First-principles data

- CrMo2WC4 in Cm: DFT (LDA) (remark: doubtful: it includes the strain energy of another functional's geometry) relative energy taking the Pmm2 atomic ordering with 44% unlike-species pairs as zero 3.283 meV atom⁻¹
- GaAlNAs in Pmm2, Pmm2 order with 22% unlike pairs: SCAN (remark: doubtful: it includes the strain energy of another functional's geometry) relative energy taking the Pmm2 atomic ordering with 44% unlike-species pairs as zero 2.529 meV atom⁻¹
- MoTaCr2C4 in Pmm2, Pmm2 order with 67% unlike pairs: TM (remark: doubtful: it includes the strain energy of another functional's geometry) relative energy taking the Pmm2 atomic ordering with 44% unlike-species pairs as zero -23.41 meV atom⁻¹